GaAl3O6 [R3], temperature: 300, grain: 20 | Boltzmann equation in r2SCAN | mean lattice thermal conductivity at 300 K by the Boltzmann equation in r2SCAN 18.61 W/(m K) | lattice thermal conductivity in its worst direction at 300 K by the Boltzmann equation in r2SCAN 18.12 W/(m K) | ratio of the best direction's lattice thermal conductivity to the worst's at 300 K by the Boltzmann equation in r2SCAN 1.08 | mean width of the phonons, as a share of their frequency, at 300 K by the Boltzmann equation in r2SCAN 1.01 % | share of the lattice thermal conductivity that is tunnelling between modes at 300 K by the Boltzmann equation in r2SCAN 2.41 % | mean lattice thermal conductivity in r2SCAN at 300 K in grains of 20 nm 5.9 W/(m K)
AlCr(BO3)2 [R-3], temperature: 300, grain: 20 | Boltzmann equation in r2SCAN (remark: without scattering by spins) | mean lattice thermal conductivity at 300 K by the Boltzmann equation in r2SCAN 40.71 W/(m K) | lattice thermal conductivity in its worst direction at 300 K by the Boltzmann equation in r2SCAN 36.72 W/(m K) | ratio of the best direction's lattice thermal conductivity to the worst's at 300 K by the Boltzmann equation in r2SCAN 1.16 | mean lattice thermal conductivity in r2SCAN at 300 K in grains of 20 nm 12.4 W/(m K)
GeSiTe3 [C2], temperature: 300 | Boltzmann equation in r2SCAN+rVV10 (remark: relaxed again to a volume 9% smaller than its try's) | mean lattice thermal conductivity at 300 K by the Boltzmann equation in r2SCAN 0.76 W/(m K) | lattice thermal conductivity in its worst direction at 300 K by the Boltzmann equation in r2SCAN 0.52 W/(m K) | ratio of the best direction's lattice thermal conductivity to the worst's at 300 K by the Boltzmann equation in r2SCAN 1.85 | mean width of the phonons, as a share of their frequency, at 300 K by the Boltzmann equation in r2SCAN 1.77 % | share of the lattice thermal conductivity that is tunnelling between modes at 300 K by the Boltzmann equation in r2SCAN 7.03 %
NaBiTeSe [R3m], temperature: 300 | Boltzmann equation in r2SCAN+rVV10 | mean lattice thermal conductivity at 300 K by the Boltzmann equation in r2SCAN 1.32 W/(m K) | lattice thermal conductivity in its worst direction at 300 K by the Boltzmann equation in r2SCAN 0.85 W/(m K) | ratio of the best direction's lattice thermal conductivity to the worst's at 300 K by the Boltzmann equation in r2SCAN 1.82 | mean width of the phonons, as a share of their frequency, at 300 K by the Boltzmann equation in r2SCAN 4.95 % | share of the lattice thermal conductivity that is tunnelling between modes at 300 K by the Boltzmann equation in r2SCAN 11.99 %